{"formula": "ordered Ta0.5Nb0.5STe", "sg": "P-6m2", "case": "+1.5% (0001) biaxial strain", "xc": "PBE+D3(BJ)", "lattice parameter a [angstrom]": 3.497, "lattice parameter c [angstrom]": 12.16, "D_calc [g cm⁻³]": 7.650, "mean nearest-neighbour (NN) spacing [angstrom]": 2.640, "shortest Te–neighbor distance in the first coordination shell [angstrom]": 2.774, "d_max from Te to its first coordination shell [angstrom]": 2.774}
{"formula": "TiMo", "sg": "C2/m", "case": "+2.25% [001] uniaxial strain", "xc": "optB88-vdW", "average DOS within approximately ±0.2 eV of the Fermi level [states/eV per atom]": 1.312}